DFT-PBEsol gives ZrWGe (P-62m) (remark: doubtful) a phonon resistivity ρ<sub>ph</sub> perpendicular to c at T = 300 K of 273.4 uOhm cm, a ρ<sub>c</sub> (phonon-limited, 300 K) of 97.34 uOhm cm, an electron-phonon coupling constant λ of 1.353 and an electron mean free path at 300 K of 1.014 nm.
DFT-r2SCAN gives La3Te2S (P-3m1) (at 6 GPa) a phonon resistivity ρ<sub>ph</sub> perpendicular to c at T = 300 K of 36.59 uOhm cm, a ρ<sub>c</sub> (phonon-limited, 300 K) of 28.89 uOhm cm, an electron-phonon coupling constant λ of 0.400 and an electron mean free path at 300 K of 5.417 nm.
DFT-r2SCAN predicts that HfPdNi<sub>2</sub>Ge<sub>2</sub> (P4mm) has a phonon resistivity ρ<sub>ph</sub> perpendicular to c at T = 300 K of 62.00 uOhm cm, a ρ<sub>c</sub> (phonon-limited, 300 K) of 113.1 uOhm cm, an electron-phonon coupling constant λ of 0.856 and an electron mean free path at 300 K of 1.885 nm.
DFT-r2SCAN predicts that ordered Hf<sub>0.5</sub>Zr<sub>0.5</sub>Ge (R-3m) has a phonon resistivity ρ<sub>ph</sub> perpendicular to c at T = 300 K of 28.84 uOhm cm, a ρ<sub>c</sub> (phonon-limited, 300 K) of 27.44 uOhm cm, an electron-phonon coupling constant λ of 0.197 and an electron mean free path at 300 K of 13.92 nm.
DFT-r2SCAN gives ScTaAg (P4/nmm) a phonon resistivity ρ<sub>ph</sub> perpendicular to c at T = 300 K of 22.30 uOhm cm, a ρ<sub>c</sub> (phonon-limited, 300 K) of 21.60 uOhm cm, an electron-phonon coupling constant λ of 0.225 and an electron mean free path at 300 K of 9.998 nm.
DFT-r2SCAN gives TaW2Ga (P4/mmm) (on the lattice of TaV2Ga) a phonon resistivity ρ<sub>ph</sub> perpendicular to c at T = 300 K of 29.86 uOhm cm, a ρ<sub>c</sub> (phonon-limited, 300 K) of 13.93 uOhm cm, an electron-phonon coupling constant λ of 0.451 and an electron mean free path at 300 K of 5.253 nm.
DFT-r2SCAN gives ScZrRu<sub>2</sub> (P4/mmm) a phonon resistivity ρ<sub>ph</sub> perpendicular to c at T = 300 K of 3.611 uOhm cm, a ρ<sub>c</sub> (phonon-limited, 300 K) of 4.039 uOhm cm, an electron-phonon coupling constant λ of 0.115 and an electron mean free path at 300 K of 34.16 nm.
DFT-r2SCAN gives BaSrCu<sub>2</sub>Si<sub>2</sub> (P-3m1) (lattice fixed to that of BaCaCu<sub>2</sub>Si<sub>2</sub>) a phonon resistivity ρ<sub>ph</sub> perpendicular to c at T = 300 K of 18.28 uOhm cm, a ρ<sub>c</sub> (phonon-limited, 300 K) of 157.5 uOhm cm, an electron-phonon coupling constant λ of 0.426 and an electron mean free path at 300 K of 5.135 nm.
DFT-r2SCAN predicts that ordered In<sub>0.25</sub>Ga<sub>0.75</sub>Y (P4/mmm) has a phonon resistivity ρ<sub>ph</sub> perpendicular to c at T = 300 K of 27.53 uOhm cm, a ρ<sub>c</sub> (phonon-limited, 300 K) of 27.92 uOhm cm, an electron-phonon coupling constant λ of 0.327 and an electron mean free path at 300 K of 8.188 nm.
DFT-r2SCAN gives CaTi<sub>2</sub>Ir<sub>2</sub> (I4/mmm) a phonon resistivity ρ<sub>ph</sub> perpendicular to c at T = 300 K of 38.54 uOhm cm, a ρ<sub>c</sub> (phonon-limited, 300 K) of 31.25 uOhm cm, an electron-phonon coupling constant λ of 0.348 and an electron mean free path at 300 K of 5.040 nm.
DFT-PBEsol predicts that Cu<sub>3</sub>Ge (I4/mmm) has a phonon resistivity ρ<sub>ph</sub> perpendicular to c at T = 300 K of 6.517 uOhm cm, a ρ<sub>c</sub> (phonon-limited, 300 K) of 9.672 uOhm cm, an electron-phonon coupling constant λ of 0.290 and an electron mean free path at 300 K of 13.40 nm.
DFT-r2SCAN gives MgTiGa2 (P4/mmm) (on the lattice of MgZrGa2) a phonon resistivity ρ<sub>ph</sub> perpendicular to c at T = 300 K of 16.84 uOhm cm, a ρ<sub>c</sub> (phonon-limited, 300 K) of 13.87 uOhm cm, an electron-phonon coupling constant λ of 0.240 and an electron mean free path at 300 K of 10.42 nm.